First-principles data

At the hybrid DFT (HSE06) level, a complex of a nitrogen dopant on an oxygen site and an oxygen vacancy in rock-salt MgO (charge 0, spin 1/2, about C2v symmetry, nucleus: Mg with 5 O at 2.02 to 2.10 Å, 3.12 Å from the atom with the most spin, mean of 2 alike) (remark: the isotropic part lacks core polarization) shows an isotropic ²⁵Mg hyperfine coupling a of -12.2 MHz and an axial ²⁵Mg hyperfine coupling b (A∥ = a + 2b) of -1.41 MHz.